compound  symmetry  system  functional  substitution energy [eV]
ZrTi2N4  Cmcm  substitutional tantalum on the titanium site (TaTi), on 1 of 12 sublattice sites  MACE-MPA-0 (machine-learned potential)  0.13